Task: estimate the rev-vdW-DF2 result for Br adatom on Br-precovered (6.5 per nm²), Si-terminated NbSi2(10-12) (lateral cell area: 1.53 nm²) (remark: the surface itself rearranges).
Answer: Bader charge on the adsorbate (net) -0.50 e, Δφ on adsorption 0.14 eV and highest unscaled harmonic adsorbate frequency ω_max 147 cm^-1

Q: What does rev-vdW-DF2 give for SiH4 adsorbed on Ru/Si-terminated CsCl-type RuSi(110) precovered with 3.1 PF3 per nm² (lateral cell area: 0.97 nm²)?
A: The Bader charge on the adsorbate (net) is 0.11 e, the Δφ on adsorption is -0.18 eV and the highest unscaled harmonic adsorbate frequency ω_max is 2152 cm^-1.

Q: What does r2SCAN+rVV10 give for ZrCl4 adsorbed on fluorinated wurtzite ZnO(0001), with 5.6 bridging F per nm² (coverage 0.92 × 10¹⁴ cm⁻², molecular state) (remark: the slab has an unscreened polarization field; at best metastable, as a reacted form is lower in r2SCAN+rVV10; a bond of the surface opens)?
A: The Bader charge on the adsorbate (net, positive for electron loss) is 0.09 e and the VL shift upon adsorption is 1.18 eV.

Task: estimate the r2SCAN+rVV10 result for MeOH adsorbed on GaN(10-10), with one OH on each top Ga and one H on each top N (coverage 1.01 × 10¹⁴ cm⁻², molecular state).
Answer: Bader charge on the adsorbate (net, positive for electron loss) -0.02 e and VL shift upon adsorption -0.23 eV

Q: What does r2SCAN+rVV10 give for trisilylamine adsorbed on clean AlN(10-10) (coverage 1.08 × 10¹⁴ cm⁻², molecular state) (remark: at best metastable, as a reacted form is lower in r2SCAN+rVV10)?
A: The Bader charge on the adsorbate (net, positive for electron loss) is -0.12 e and the VL shift upon adsorption is -0.63 eV.

Task: estimate the r2SCAN+rVV10 result for AlMe2(OiPr) adsorbed on fluorinated bixbyite In2O3(111), with 3.4 bridging F per nm² (coverage 0.56 per nm², intact) (remark: at best metastable, as a reacted form is lower in r2SCAN+rVV10).
Answer: Bader charge on the adsorbate (net, positive for electron loss) 0.14 e and VL shift upon adsorption -0.15 eV

Q: What does rev-vdW-DF2 give for NO(ads) on C2H5-precovered Ru(0001) with a C2H5 areal density of 4.9 × 10^14 cm⁻² (lateral cell area: 1.02 nm²) (remark: the layer has a lower arrangement that the search missed; the search may have missed a lower arrangement of the layer)?
A: The Bader charge on the adsorbate (net) is -0.79 e, the Δφ on adsorption is 0.29 eV and the highest unscaled harmonic adsorbate frequency ω_max is 1306 cm^-1.

Q: What does rev-vdW-DF2 give for Ni(CH2CHCH2)/Si-terminated NiSi2(111) with an Ni precoverage of 15.6 nm⁻² (lateral cell area: 1.15 nm²)?
A: The Bader charge on the adsorbate (net) is -0.05 e, the Δφ on adsorption is -0.38 eV and the highest unscaled harmonic adsorbate frequency ω_max is 3110 cm^-1.

Task: estimate the rev-vdW-DF2 result for SiHCl2 adsorbed on silicon-terminated IrSi(011) (lattice axes b < a < c) with a precoverage of 5.1 F per nm² (lateral cell area: 1.57 nm²).
Answer: Bader charge on the adsorbate (net) 0.53 e, Δφ on adsorption -0.30 eV and highest unscaled harmonic adsorbate frequency ω_max 2227 cm^-1

Task: estimate the rev-vdW-DF2 result for Al(acac)(CH3) adsorbed on Al/Cu-terminated θ-CuAl2(101) (acac: acetylacetonate).
Answer: Bader charge on the adsorbate (net) -1.00 e, ΔΦ upon adsorption (1 adsorbate per 1.41 nm²) -0.47 eV and highest unscaled harmonic adsorbate frequency ω_max 3061 cm^-1

Task: estimate the r2SCAN+rVV10 result for aniline adsorbed on GaAs(100)-(2×2), ending in As dimers with one H each (coverage 0.78 per nm², intact).
Answer: Bader charge on the adsorbate (net, positive for electron loss) -0.01 e and VL shift upon adsorption -0.12 eV

Task: estimate the rev-vdW-DF2 result for Ir(acac)2/Ir(100) (acac: acetylacetonate).
Answer: Bader charge on the adsorbate (net) -0.91 e, ΔΦ upon adsorption (1 adsorbate per 1.86 nm²) -0.92 eV and highest unscaled harmonic adsorbate frequency ω_max 3058 cm^-1